Simulation summary

r2SCAN+rVV10 predicts that C2H5Cd2N5O8S2 (P-1) has an E_form of -0.89 eV per atom.

r2SCAN+rVV10 gives Cl8 K1 Mg1 Pu2 (P2/m) an E_form of -2.33 eV per atom.